Crystal, Functional, Shortest C–Ru bond length between adsorbate and surface [Å], Longest intra-adsorbate C-C bond length [Å]
adsorbed CCH2CH2CCCHCHC on Ru(0001), rev-vdW-DF2, 2.00, 1.55